First-principles data

[DFT-PBE] HfRb2I5Cl (I4mm) (remark: doubtful: the cell and its end members may not have kept one structure): energy relative to the composition-weighted average of Rb2HfCl6 and Rb2HfI6 in their Fm-3m forms = 4.454 meV per atom